amorphous In-Ga-Zn-O (In:Ga:Zn = 1:4:1), Zn atom (neighbours O at 1.99, 2.04, 2.04, 2.07 and 2.08 Å; nearest metal Ga at 2.94 Å), no defects, quench #5 / r2SCAN meta-GGA (remark: not checked against measurements; a learned potential made the glass) / initial-state Zn 1s binding-energy shift (relative to its element's mean in the defect-free film) -0.64 eV
quartz (silica) (space group P3221), pair made of a zirconium substitutional on silicon and a carbon substitutional on oxygen, charge +1, spin 1/2, about C1 symmetry, nucleus: O with 2 Si at 1.60 to 1.61 Å, 3.12 Å from the atom with the most spin / HSE06 hybrid DFT (remark: a lower, rearranged state exists) / principal ¹⁷O hyperfine value (smallest in size) -3.51 MHz / principal ¹⁷O hyperfine value (middle in size) -3.53 MHz / principal ¹⁷O hyperfine value (largest in size) -6.71 MHz / core-polarization part of the isotropic ¹⁷O hyperfine coupling 0.56 MHz
chlorine-doped TiO2 in the anatase (I41/amd) structure (Cl on 3.12% of O sites, 1.8×10²¹ Cl atoms per cm³), neutral dopants in periodic images, cell of undoped host at r2SCAN, Cs, no SOC / LAK on r2SCAN geometries (remark: not checked against measurements) / dopant scattering potential for electrons (rms matrix element times cell volume, between states 0.66 Å⁻¹ apart and 0.12 eV from the band edge) 28 eV Å³
gallium phosphide (space group F-43m), Cu_i at the P core of the Lomer edge dislocation, Burgers vector 1/2⟨110⟩, line along ⟨110⟩, glide plane (001), core structure: 5/7 ring, one defect per 15.4 Å of line / r2SCAN meta-GGA (remark: not checked against measurements; includes the potential of a charged line, which depends on the cell; the crystal between the cell's cores is strongly sheared) / transition level above the bulk valence band (+1/-1, at the core) 0.63 eV
monoclinic hafnium oxide (space group P21/c), pair made of hydrogen in an interstitial position and an indium substitutional on hafnium, total spin moment of 1 μB in the -1 charge state and 0 μB in the -2 charge state, with a metastable structure in the -1 charge state / DD-r2SCAN (remark: one charge is never the lowest (negative U); the pair isn't bound at some charges; the host also self-traps holes; such values missed their lab check) / emission width at 0 K (hole capture at charge -2) 0.57 eV
SiC (space group P63mc), P on Si's site at the C core of the Frank partial of vacancy type, 4H polytype, Burgers vector 1/4[0001], line along ⟨11-20⟩, fault plane (0001), lowest core structure found, one defect per 12.3 Å of line / r2SCAN meta-GGA (remark: this method missed its lab check in Si) / binding energy to the dislocation (positive if they attract, charge +1) 0.62 eV
Zn adatom on W(100) / transition-state theory on r2SCAN+rVV10 (remark: this method missed its lab check on barriers; the slab's magnetism may be an artefact) / rate per path of hopping in the easiest direction (25 °C) 0.20 s⁻¹ / rate per path of hopping in the easiest direction (100 °C) 98 s⁻¹ / rate per path of hopping in the easiest direction (250 °C) 110000 s⁻¹ / rate per path of hopping in the easiest direction (400 °C) 5.7e+06 s⁻¹
hafnium (space group P63/mmc), sheared along [2-1-10] on (0001), cell otherwise free to relax / r2SCAN meta-GGA / volume change (at 19.2% shear strain) -0.4 % / volume change (at 21% shear strain) -0.4 %
bare Cu(111), Cl atom (in BCl2; bonded to B, and to Cu of the surface) of the adsorbed product of the step BCl3 → BCl2* + Cl*, coverage 1.14 per nm² / r2SCAN+rVV10 (remark: the product may have lower forms) / bond length Cl-B 1.80 Å / bond length Cl-Cu (to the surface) 2.70 Å / height above the adsorbate-free surface's top heavy atom 2.8 Å
non-crystalline Ni2Si, MQ model, ferromagnetic initialisation, without lattice vibrations, both spin channels conducting in parallel / PBEsol + Kubo-Greenwood (remark: this method missed its lab check on glasses; a learned potential made the glass) / residual resistivity 123 μΩ cm
aqueous cleavage of the Si-O bond of Si(OH)2-O in the ring Si(OH)2O(SiH2O)2 (a cluster model of strained SiO2) by two HF, 3 extra explicit H2O, [preassociated etchant] = 1 M, associative alternative to the lowest-energy path found / ωB97M-V/C-PCM//B3LYP-D4 (remark: this method missed its lab check) / Gibbs energy barrier at 25 °C (largest rise from the reactants or any minimum reached first) 67.9 kJ/mol
rhodium (space group Fm-3m), cleavage fracture on a (111) plane decorated with Mo_Rh substitutional defects, 4.0 Mo atoms/nm² (1 per 4 primitive surface cells), charge-neutral supercell, cleaved between atomic layers 2.19 Å apart, Mo on the relaxed cleavage surface / r2SCAN meta-GGA (remark: r2SCAN probably overstates the clean faces' magnetism) / work function (of the face with Mo) 5.11 eV
amorphous In-Ga-Zn oxide (In:Ga:Zn = 2:3:1), In atom (bonded to 5 O; to 6 O without the defect; 2.92 Å from the defect) at an O vacancy (charge +2; the missing O was bonded to 1 In and 2 Ga; nearest metals Ga at 1.9 Å, In at 2.0 Å, Ga at 2.2 Å, In at 2.9 Å and Ga at 3.6 Å) / HSE06 on r2SCAN geometries (remark: such values missed their lab check, which had only other elements; a learned potential made the glass; includes a lasting rearrangement of the glass) / quadrupole coupling C_Q of ¹¹⁵In -96 MHz
indium gallium oxide (amorphous, 1 In per 5 Ga), O atom (bonded to 2 In and 1 Ga; 2.52 Å from the defect) at interstitial H (charge +1; as a hydroxyl; nearest metals Ga at 2.4 Å, In at 2.6 Å, Ga at 2.7 Å, Ga at 2.9 Å and Ga at 3.0 Å) / HSE06 on r2SCAN geometries (remark: such values missed their lab check; a learned potential made the glass) / quadrupole coupling C_Q of ¹⁷O 4.86 MHz
Janus monolayer of SnS-type Sn2SSe with the SnS half above and the SnSe half below, uniform P reversal with clamped lattice, s the all-atom path length / r2SCAN+rVV10 (remark: not checked against measurements) / energy relative to the start at s = 0.09 Å 6.1 meV per 4-atom cell / energy relative to the start at s = 0.23 Å 45.0 meV per 4-atom cell / energy relative to the start at s = 0.34 Å 83.9 meV per 4-atom cell / energy relative to the start at s = 0.46 Å 109.2 meV per 4-atom cell / energy relative to the start at s = 0.57 Å 117.9 meV per 4-atom cell
the aqueous conversion of [Ga(C2H3O2)3(H2O)3] (octahedral, singlet, ligand bound by 3 carboxyl O) to [Ga(C2H3O2)3(H2O)2] (octahedral, singlet, ligand bound by 4 carboxyl O), balanced by liquid water; ligand, in any protonation state: acetate / ωB97M-V/SMD//B3LYP-D4 with no outer waters (remark: not checked against measurements) / standard Gibbs energy change at 25 °C -3.8 kJ/mol
SiO2 on Si0.75Ge0.25(001) with the in-plane lattice parameter of the Si0.75Ge0.25 fixed to that of Si, Si dangling bond (backed by two Si and one Ge, a model of the Pb1 centre) with added H near the interface, d_int = 1.0 Å (in Si0.75Ge0.25, from interface #1) / r2SCAN meta-GGA (remark: one site in one model; shallow levels aren't counted; a lower structure may be missing) / stable charge across the gap of Si0.75Ge0.25 0.00 e
Mn interstitial in hydrogenated amorphous silicon carbonitride (a-SiCN:H, 39 at.% H), EF at midgap / HSE06 on r2SCAN geometries (remark: not checked against measurements; the glass is a bond-switching model; no lower charge was tried) / most stable charge state 0.00 e
Ti migration along the hcp Ru (10-12)[1-210] symmetric tilt GB / DFT (PBEsol) (remark: the same calculation in r2SCAN missed its lab check; may depend on the cell's width) / migration barrier of the Ti interstitial or interstitialcy (along [10-1-1]) 1.43 eV
an O vacancy near the interface of Al2O3 on cation-terminated In0.5Ga0.5As(001), 5.8 Å into the amorphous Al2O3 from interface 1, the upper cation-terminated (001) face of In0.5Ga0.5As against Al2O3, total charge 0, reaction: the O vacancy + H2 → 2 H on its cations / HISS + transition-state theory with a kT/h prefactor (remark: one path at one site in one model; not checked against measurements) / log10 of the zero-point-corrected reverse rate per second (at 125 °C) -14.4 / log10 of the zero-point-corrected reverse rate per second (at 400 °C) -3.0
molybdenum mononitride (space group Pnma), vacancy-mediated migration of osmium, replacing molybdenum, paired with a molybdenum vacancy, with b < c < a / optB86b-vdW on r2SCAN geometries (remark: not checked against measurements; the perfect host can distort, which makes this less sure) / solute-vacancy binding energy (positive if they attract) 0.37 eV
Si–Si bond scission by HF2⁻ in water for the silicon model cluster SiH2(SiH3)–SiH3, associative attack at 1 molar etchant, with 2 more water molecules included explicitly / ωB97M-V/SMD//B3LYP-D4 (remark: this method missed its lab check) / gas-phase electronic part of the Gibbs energy barrier at 25 °C 13.2 kJ/mol / continuum solvation part of the Gibbs energy barrier at 25 °C 45.6 kJ/mol / zero-point part of the Gibbs energy barrier at 25 °C -8.4 kJ/mol / thermal enthalpy part of the Gibbs energy barrier at 25 °C 2.0 kJ/mol / entropic (-TΔS) part of the Gibbs energy barrier at 25 °C 43.6 kJ/mol
vdW bilayer of GaSe with zero twist angle and AbbA BccB stacking, at 1 GPa vertical pressure, sites listed from the bottom up, capitals for anions / rev-vdW-DF2 (remark: not checked against measurements) / calculated band gap 1.29 eV
product complex of the gas-phase protonolysis Nb(N(CH3)2)5 + HI → Nb(N(CH3)2)4I + HN(CH3)2, 2S+1 = 1 / PW6B95-D3(BJ)//ωB97X-D3(BJ) (remark: not checked against measurements) / enthalpy at 298 K relative to the separated reactants -153.2 kJ/mol
SiHI2(ads) on NbSi2(10-12) (Si-term., 7.8 CH3/nm² preadsorbed), A = 1.53 nm² / optB88-vdW//rev-vdW-DF2 (remark: the same calculation in rev-vdW-DF2 missed its lab check on clean surfaces; the surface itself rearranges; the layer rearranges into a higher form than its reference, and a lower one may exist; an adsorbate has partly split; may include a further rebuilding of the surface) / formation energy (against HI(g), SiH4(g) and H2(g)) -1.57 eV
Mg3CdTe4 (space group P-43m), nitrogen substitutional on tellurium, alloy with ordered site occupancies / HSE06 hybrid DFT (remark: a lower state may be missing; a charge may not be stable; not checked against measurements) / zero phonon line (electron capture at charge 0) 2.39 eV / relaxation energy (electron capture at charge 0) 1.71 eV / mean phonon energy (electron capture at charge 0) 19 meV / lower bound on the Huang Rhys factor (electron capture at charge 0) 89.1 / classical barrier to nonradiative capture (electron capture at charge 0) 0.07 eV
tin dioxide (space group P42/mnm), rutile-type, tension parallel to [001] (other stress components fully relaxed) / RPBE / true tensile stress (at 15% tensile strain) 23.8 GPa / true tensile stress (at 17.5% tensile strain) 25.4 GPa / true tensile stress (at 20% tensile strain) 26.5 GPa
p(2×2)-O/Ir(111) (0.25 ML, fcc hollow), surface Ir atom (bonded to O and 9 Ir, and to Cr of the adsorbate; 1.2 Å below the adsorbate-free surface's top heavy atom; one of 2 alike) beside reacted Cr(CO)6 (split into C4CrO4 (on Ir), CO2 (with O from the slab, with no bond to the surface) and CO (on Ir)), at a coverage of 0.98/nm² / r2SCAN+rVV10 (remark: other products may be lower) / bond length Ir-O 2.05 Å / shortest bond length Ir-Ir 2.63 Å / longest bond length Ir-Ir 2.82 Å / bond length Ir-Cr (to the adsorbate) 3.02 Å
amorphous In-Ga-Zn oxide (In:Ga:Zn = 2:1:2), 14 Ga atoms, defect-free, quenched sample 7 / LAK on r2SCAN geometries (remark: such values missed their lab check; a learned potential made the glass) / mean size of the quadrupole coupling C_Q of ⁷¹Ga (over all) 16.3 MHz / mean size of the quadrupole coupling C_Q of ⁷¹Ga (over the 7 bonded to 4 O) 15.6 MHz / mean size of the quadrupole coupling C_Q of ⁷¹Ga (over the 7 bonded to 5 O) 16.9 MHz
non-crystalline InGaZnO4, Zn atom (bonded to 4 O; 3.80 Å from the defect) at an O vacancy holding one H (charge -1; as H on metal; the missing O was bonded to 3 In; nearest metals In at 1.7 Å, In at 1.8 Å, In at 2.2 Å, Zn at 3.1 Å and In at 3.2 Å) / r2SCAN meta-GGA (remark: not checked against measurements; a learned potential made the glass; it may ionize in a larger cell; metals trap two of the electrons, and in HSE06 such forms are almost never as stable as charge +1; without the cell's charged background, about 0.2 eV higher per unit of positive charge; with the core hole its sign may differ) / initial-state Zn 1s binding-energy shift (relative to its element's mean in the defect-free film) 0.26 eV / initial-state Zn 1s binding-energy shift (relative to the same atom without the defect) -0.23 eV
ScAl (space group Pm-3m), niobium substitutional on aluminum / r2SCAN meta-GGA (remark: not checked against measurements) / solution energy (against bulk Nb and bulk Al) 0.26 eV
missing N atom near the interface of an Al2SiO5 film on GaN(0001), Al2SiO5/GaN interface 2, nitrogen-polar (000-1) orientation of the GaN, 0.8 Å into the GaN / HSE06 hybrid DFT (remark: one site in one model; one charge is only metastable; this method missed its lab check) / transition level above valence band of GaN (-1/-2) 4.21 eV / transition level above valence band of GaN (-2/-3) 4.46 eV